Computed values

Compound  Symmetry  Case  Functional  Density of states within about 0.4 eV of the Fermi level [states/eV per atom]
Al5N2PSbAs  Cm  -  OFR2  0.170
IrLaZn  Pnma  neutral Zn monovacancy (V(Zn)), 24-atom host supercell  r2SCAN  0.468
Pd2InSb  P21/c  -  N12  0.303
CoMoNi2  I4/mmm  -  r2SCAN+rVV10  1.067